Simulation summary

Ti<sub>2</sub>In<sub>3</sub> (space group No. 83) by HSEsol -> mean density of states in a window of roughly ±0.2 eV centred on E<sub>F</sub> 0.449 states/eV per atom
Ba2LaAcO4I2 (space group Amm2) by mBJ (remark: doubtful) -> direction-averaged hole mass m<sub>h</sub> (harmonic mean) 2.586 m0
MgNbGa<sub>2</sub> (space group No. 123), magnesium-site zinc, substitution level 1/8 by HSE -> mean density of states in a window of roughly ±0.4 eV centred on E<sub>F</sub> 0.382 states/eV per atom
Sc<sub>4</sub>SiAsS<sub>2</sub> (space group No. 10), silicon-site zinc, substitution level 1/4 by HSE (remark: doubtful: it includes the strain energy of another functional's geometry) -> substitution energy 1.7 eV
AgCN<sub>4</sub>H<sub>4</sub> (space group No. 2), neutral hydrogen vacancy (site 3 of 4), supercell size: 40 atoms by r²SCAN+D3(BJ) -> average displacement of first-nearest-neighbor atoms away from the defect site 0.028 Å, maximum host-atom displacement 1.515 Å
AuAsTe(001) (space group No. 12), film thickness 13.1 Å by r²SCAN -> mean density of states in a window of roughly ±0.2 eV centred on E<sub>F</sub> 0.134 states/eV per atom
Ba2RuO2Se2 (space group C2/m), (010) surface, 4.0 Å film by HSE -> max. atomic spin moment m<sub>s</sub> 1.211 μ_B
beta-ZnP<sub>2</sub>, zinc-site bismuth (site 1 of 2), substitution level 1/16 by BLYP (remark: doubtful: it includes the strain energy of another functional's geometry) -> substitution energy 3.4 eV
MgAgCu<sub>2</sub>, film, in (100) orientation,, approximately 10 Å in thickness, {110}-oriented in the parent tetragonal frame, gold in place of the outermost silver by r²SCAN -> mean density of states in a window of roughly ±0.2 eV centred on E<sub>F</sub> 0.376 states/eV per atom
TaSe<sub>3</sub> (space group No. 11), tantalum-site palladium (site 2 of 2), substitution level 1/8 by HSE (remark: doubtful: it includes the strain energy of another functional's geometry) -> substitution energy 3.5 eV
PdNi<sub>3</sub>N (space group No. 12), neutral nickel vacancy (site 1 of 3), supercell size: 30 atoms by GGA-PBEsol -> mean density of states in a window of roughly ±0.4 eV centred on E<sub>F</sub> 1.166 states/eV per atom
Zr2Sn2S7Se (space group Pm), sheet, 1 layer by r²SCAN+rVV10 -> ionization potential 6.8 eV
C15 ZrMo2 (space group Fd-3m) by DFT-LDA -> mean density of states in a window of roughly ±0.4 eV centred on E<sub>F</sub> 0.652 states/eV per atom
Sr<sub>3</sub>Cd<sub>2</sub>P<sub>4</sub> (space group No. 12) by GGA-PBEsol -> polycrystalline shear modulus in the Voigt-Reuss-Hill approximation 33.34 GPa, VRH-averaged elastic modulus E 83.16 GPa, Voigt-Reuss-Hill Poisson ratio ν<sub>VRH</sub> 0.247, longitudinal wave velocity of the polycrystalline aggregate 4.586 km/s, transverse acoustic velocity v<sub>T</sub> in polycrystalline form 2.658 km/s, elastic Debye temperature θ<sub>D</sub> 304.9 K
AuCl (space group No. 141) by HSE -> calculated maximum bandgap in the neighbourhood of the Fermi energy 2.608 eV, calculated gap between the highest occupied and lowest unoccupied levels 2.608 eV
SrP<sub>4</sub> (space group No. 2), strontium-site potassium, substitution level 1/6 by GGA-PBEsol -> substitution energy 2.0 eV
NaAuO<sub>2</sub> (space group No. 63), neutral interstitial oxygen, relative to the pure elements, supercell of 48 atoms by r²SCAN -> formation enthalpy 0.9 eV
Mg<sub>3</sub>Pt<sub>12</sub>Bi (space group No. 123), neutral platinum vacancy (site 1 of 5), relative to the pure elements, supercell of 32 atoms by GGA-PBEsol -> formation enthalpy 2.2 eV
SrPdCuGe2 (space group No. 119), (100) surface, 4.3 Å film by r²SCAN -> calculated bandgap energy 0.0 eV
Hf<sub>3</sub>Zr<sub>2</sub>S<sub>8</sub>Te<sub>2</sub> (space group No. 8) by PET-MAD-S 1.6 (machine-learned potential) (remark: doubtful: it includes the strain energy of another functional's geometry) -> heat of formation -1.7 eV per atom
InBP<sub>2</sub>(11-20) (space group No. 160), film thickness 7.3 Å by r²SCAN -> mean nearest-neighbor separation 2.152 Å, slab thickness between the outermost nuclei 6.976 Å, shortest nearest-neighbor distance 1.903 Å
InGa<sub>3</sub>Al<sub>2</sub>As<sub>6</sub> (space group No. 6), neutral arsenic on the gallium site (site 1 of 3), relative to the pure elements, supercell of 48 atoms by HSE -> formation enthalpy 2.3 eV
SiBiTe<sub>3</sub> (space group No. 162), 2D sheet, layer number N = 1 by PBEsol+D3 -> ionization potential 5.3 eV
AgCuAl<sub>6</sub> (space group No. 225), neutral copper vacancy, relative to the pure elements, supercell of 32 atoms by TM (remark: doubtful: it includes the strain energy of another functional's geometry) -> formation enthalpy 0.9 eV
CoPt2Al4 (space group P2/m) by r²SCAN -> cell volume per atom 14 Å3/atom
In<sub>8</sub>P<sub>7</sub>Sb (space group No. 160), neutral antimony on the indium site (site 7 of 8), relative to the pure elements, supercell of 48 atoms by SevenNet-0 (machine-learned potential) -> formation enthalpy 0.7 eV
Co7PdMn4Ga4 (space group Fd-3m), far pair by optB88-vdW -> mean density of states in a window of roughly ±0.4 eV centred on E<sub>F</sub> 0.579 states/eV per atom, spin polarisation near the Fermi level 54.46 %, net magnetic moment of the simulation cell (spin only) 34.39 μ_B, max. atomic spin moment m<sub>s</sub> 2.937 μ_B
TaNb6C2N5 (space group P-6m2) by mBEEF -> mean density of states in a window of roughly ±0.4 eV centred on E<sub>F</sub> 0.369 states/eV per atom
AgAlS<sub>2</sub>(11-20) (space group No. 166), film thickness 12.3 Å by HSEsol -> calculated bandgap energy 2.6 eV; vs expt.: bulk AgAlS2 (chalcopyrite, I-42d): band gap = 3.13 eV
ZrW<sub>2</sub>O<sub>8</sub>, oxygen-site arsenic (1-fold site) in a sheet, substitution level 1/24 by HSE12s -> calculated gap between the highest occupied and lowest unoccupied levels 1.266 eV, net magnetic moment of the simulation cell (spin only) 1 μ_B, max. atomic spin moment m<sub>s</sub> 0.406 μ_B
Rb<sub>2</sub>NiSb<sub>2</sub>(100) (space group No. 63), film thickness 11.0 Å by PBEsol+U (remark: doubtful: it includes the strain energy of another functional's geometry) -> specific surface energy 0.3 J/m2
4Ha-TaSe<sub>2</sub>, 2D sheet, 2-layer-thick film by rVV10 -> cleaving energy 0.5 J/m2